Crystal & Symmetry & Functional & Remark & Result \\
\hline
F-43m TiPtGe(110) on Pm-3m BaSnO3(110) & - & r²SCAN+rVV10 & - & ideal work of separation (W_sep) 3.09 J/m2; shortest nearest-neighbor distance across the interface 1.77 Å; potential step due to the interface dipole -0.0501 eV \\
Ti3SiC2(0001)/CaTa4O11(10-12) interface & - & r²SCAN+rVV10 with HSE06 band edges & this method failed a lab check: a barrier's change between two metals on one substrate & n-type Schottky barrier height 0.487 eV; p-type Schottky barrier height 4.47 eV \\
AlSiP & P3m1 & r²SCAN & - & epitaxial strain on 4H-SiC(0001) at the optimal symmetry-conserving lattice match 8.1 %; minimum matching area on 4H-SiC(0001) within 2% lattice mismatch 156 Å²; misfit strain for the best simple symmetry-preserving match to 4H-SiC(0001) 20.4 %; lattice mismatch strain on 4H-SiC(0001) (best simple match) 20.4 % \\
Ta(110)/1L-MoS2 contact & - & r²SCAN+rVV10 with HSE06 band edges & the sheet didn't stay whole; this method failed a lab check: a barrier's change between two contacts, against spectra & n-type Schottky barrier height 0.889 eV; p-type Schottky barrier height 1.19 eV \\
GaAs(100) covered by RbLuO2(0001) & - & r²SCAN+rVV10 with HSE06 band edges & - & barrier height for holes going from RbLuO2 to GaAs 0.334 eV; barrier height for electrons going from GaAs to RbLuO2 4.20 eV \\
orthorhombic BaTiO3(100) covered by TlErS2(0001) & - & r²SCAN+rVV10 with HSE06 band edges & 4f levels left out & barrier height for holes going from TlErS2 to BaTiO3 3.08 eV; barrier height for electrons going from BaTiO3 to TlErS2 1.38 eV \\
tetragonal GeO2(110) on top of SrCN2(11-20) & - & r²SCAN+rVV10 & - & ideal work of separation (W_sep) 1.49 J/m2; shortest nearest-neighbor distance across the interface 1.90 Å; potential step due to the interface dipole 3.84 eV \\
TiN(110)/1L-PdSe2 contact & - & r²SCAN+rVV10 & the sheet didn't stay whole & W_ad (unrelaxed) 2.01 J/m2; interfacial spacing 2.22 Å; work function Φ of the contact 3.06 eV; change in E_vac after adding the 2D layer 1.67 eV \\